Calculated properties

With DFT-r2SCAN, we obtain for KSi2P3 (C2/c) a mean Bader atomic volume of potassium of 21.9 Å³, a mean Bader atomic volume of silicon of 8.8 Å³ and a mean Bader atomic volume of phosphorus of 32.0 Å³.

Calculations on Ba₂MnIrO₆ (Fm3̄m) with r2SCAN+U yield a B0 of 132 GPa.